Within r2SCAN, monoclinic Sr<sub>5</sub>Si<sub>2</sub>N<sub>6</sub> in C2/c, monoclinic is found to have a bulk modulus of 90 GPa. VPN3 in Amm2 was studied in r2SCAN, where its bulk modulus equals 201 GPa. tetragonal W-Fe-Al compound WFe<sub>4</sub>Al<sub>5</sub> in P4/mmm, tetragonal was studied in r2SCAN, where its bulk modulus equals 151 GPa. Within r2SCAN, hexagonal calcium zinc indium germanide Ca<sub>3</sub>ZnIn<sub>3</sub>Ge<sub>2</sub> in P-62m, hexagonal is found to have a bulk modulus of 53 GPa. Within r2SCAN+U, trirutile VTa<sub>2</sub>O<sub>6</sub> is found to have a bulk modulus of 206 GPa. orthorhombic lithium tantalum oxide LiTa<sub>6</sub>O<sub>15</sub> in Pmc2<sub>1</sub>, orthorhombic was studied in r2SCAN, where its bulk modulus equals 178 GPa. Within r2SCAN, tetragonal V-Au compound VAu<sub>8</sub> in I4/mmm, tetragonal is found to have a bulk modulus of 146 GPa. Hf3AlB8 in P6/mmm was studied in r2SCAN, where its bulk modulus equals 234 GPa. cubic tantalum gallium nitride Ta<sub>3</sub>Ga<sub>2</sub>N in P4<sub>1</sub>32, cubic was studied in r2SCAN, where its bulk modulus equals 228 GPa. Within r2SCAN, W2Cu3Ga8 in I-43d is found to have a bulk modulus of 124 GPa. Within r2SCAN+rVV10, monoclinic Ba<sub>2</sub>(C<sub>2</sub>HO<sub>4</sub>)<sub>2</sub>(C<sub>2</sub>O<sub>4</sub>)·2H<sub>2</sub>O in P2<sub>1</sub>/c, monoclinic is found to have a bulk modulus of 32 GPa. orthorhombic Sr-Ca-Zn compound SrCaZn<sub>2</sub> in Amm2, orthorhombic was studied in r2SCAN, where its bulk modulus equals 30 GPa. monoclinic palladium silver telluride Pd<sub>4</sub>AgTe in P2<sub>1</sub>/m, monoclinic was studied in r2SCAN, where its bulk modulus equals 106 GPa. Sc4Pd3Cu in P4/mmm was studied in r2SCAN, where its bulk modulus equals 115 GPa. Within r2SCAN, tetragonal lanthanum rhodium platinum germanide La<sub>2</sub>Rh<sub>3</sub>PtGe<sub>4</sub> in P-4m2, tetragonal is found to have a bulk modulus of 141 GPa. Within r2SCAN, CaRhPdAl5 in Imm2 is found to have a bulk modulus of 88 GPa. Within r2SCAN, orthorhombic mercury zinc oxide Hg<sub>2</sub>ZnO<sub>3</sub> in Cmc2<sub>1</sub>, orthorhombic is found to have a bulk modulus of 109 GPa. Within r2SCAN, tetragonal lanthanum silver gold silicide LaAgAuSi<sub>2</sub> in I-4m2, tetragonal is found to have a bulk modulus of 108 GPa. Within r2SCAN+rVV10, triclinic C<sub>14</sub>H<sub>18</sub>N<sub>4</sub>O<sub>4</sub>S<sub>2</sub> in P-1, triclinic is found to have a bulk modulus of 13 GPa. cubic Tm-In compound TmIn<sub>3</sub> in Pm-3m, cubic was studied in r2SCAN, where its bulk modulus equals 63 GPa. Within r2SCAN, cubic Hf-Co compound HfCo<sub>5</sub> in F-43m, cubic is found to have a bulk modulus of 180 GPa. Within r2SCAN, orthorhombic Ta-W-Fe compound Ta<sub>4</sub>W<sub>3</sub>Fe in Pmmm, orthorhombic is found to have a bulk modulus of 241 GPa. Within r2SCAN, tau-manganese aluminum in P4/mmm, tetragonal is found to have a bulk modulus of 97 GPa. tetragonal yttrium nickel gold carbide Y<sub>2</sub>NiAuC in P4/mmm, tetragonal was studied in r2SCAN, where its bulk modulus equals 118 GPa. Within r2SCAN, tetragonal sodium silver chloride Na<sub>3</sub>AgCl<sub>4</sub> in I4/mmm, tetragonal is found to have a bulk modulus of 32 GPa. Within r2SCAN+U, orthorhombic CaNi<sub>2</sub>O<sub>5</sub> in Pmmn, orthorhombic is found to have a bulk modulus of 100 GPa. Within r2SCAN, cubic zirconium rhodium boride ZrRh<sub>3</sub>B in Pm-3m, cubic is found to have a bulk modulus of 236 GPa. Within r2SCAN, orthorhombic Y-Fe-In compound YFe<sub>2</sub>In in Pmma, orthorhombic is found to have a bulk modulus of 84 GPa. Within r2SCAN, orthorhombic W-Pd-Pt compound W<sub>2</sub>Pd<sub>3</sub>Pt in Pmm2, orthorhombic is found to have a bulk modulus of 275 GPa. rhombohedral strontium iridium silicide Sr<sub>2</sub>IrSi in R3m, rhombohedral was studied in r2SCAN+rVV10, where its bulk modulus equals 36 GPa. cubic calcium yttrium telluride Ca<sub>6</sub>YTe<sub>8</sub> in Fm-3m, cubic was studied in r2SCAN+rVV10, where its bulk modulus equals 36 GPa. tetragonal Mg-Ag-Au compound Mg<sub>5</sub>AgAu<sub>4</sub> in P4/mmm, tetragonal was studied in r2SCAN, where its bulk modulus equals 87 GPa.